Computed values

r²SCAN+rVV10 predicts that an orthorhombic (Pca2_1) Hf$_{0.5}$Zr$_{0.5}$O$_{2}$(001) ferroelectric capacitor with Mo(110) electrodes at zero bias (8 cation planes thick, ordered alloy, bcc Mo strained to fit the film, abrupt single-domain model, polarization counted from cubic fluorite, polarized from bottom to top, with one O vacancy between cation planes 3 and 4 from the bottom, on a site that is fourfold in the bulk, one per 79 Å², neutral cell, planes counted from the interface that the polarization points away from) (remark: not checked against measurements) has a local band energy relative to E$_{F}$ in cation plane 7, with the defect minus without of 0.01 eV and a local band energy relative to E$_{F}$ in cation plane 8, with the defect minus without of 0.01 eV.
r²SCAN+rVV10 predicts that a shorted FeCAP made of (001)-oriented Pca21 Hf$_{0.5}$Zr$_{0.5}$O$_{2}$ and (111)-oriented, titanium-terminated TiN electrodes (8 cation planes thick, ordered alloy, rock-salt TiN strained to fit the film, abrupt single-domain model, polarization counted from cubic fluorite, polarized from bottom to top, with one O vacancy between cation planes 6 and 7 from the bottom, on a site that is threefold in the bulk, one per 79 Å², neutral cell, planes counted from the interface that the polarization points away from) (remark: not checked against measurements; the film became distorted at an interface) has a local band energy relative to E$_{F}$ in cation plane 7, with the defect minus without of 0.08 eV and a local band energy relative to E$_{F}$ in cation plane 8, with the defect minus without of 0.00 eV.